Calculated properties

| formula | case | theory | remark | result |
|---|---|---|---|---|
| Hf-doped wurtzite GaN with Hf on 12.5% of cation sites and charge-compensating vacancies on 4.17% of cation sites | zero pressure, one Ga40Hf6N48 SQS | r2SCAN+rVV10 | not checked against measurements | static k value perpendicular to the c-axis at fixed strain 10.07; static dielectric constant parallel to c at constant strain, ε∥^S 14.98 |
| amorphous In-Ga-O with In:Ga = 3:1 | O atom (bonded to 1 In and 2 Ga; 2.91 Å from the defect) at an O vacancy (charge +2; the missing O was bonded to 1 In and 2 Ga; nearest metals Ga at 2.1 Å, In at 2.3 Å, Ga at 2.8 Å, In at 3.4 Å and Ga at 3.4 Å) | LAK on r2SCAN geometries | such values missed their lab check; a learned potential made the glass; includes a lasting rearrangement of the glass; the sign means little, as η is near 1 | electric quadrupole coupling constant C_Q of the O-17 nucleus -4.45 MHz |